Computed values

Task: estimate the GGA-PBEsol result for CaO4PbRu (space group I4mm).
Answer: D_calc 7.521 g/cm3, mean nearest-neighbor separation 2.068 Å, a-axis lattice constant 3.811 Å, cell parameter along the c axis 12.54 Å and average first-shell bond length around the Pb site 2.239 Å

Task: estimate the GGA-PBEsol result for CaCd2PSb (space group P3m1).
Answer: D_calc 5.597 g/cm3, mean nearest-neighbor separation 2.783 Å, a-axis lattice constant 4.446 Å, cell parameter along the c axis 7.238 Å and Ca-site bond length averaged over the 12 nearest neighbours 3.400 Å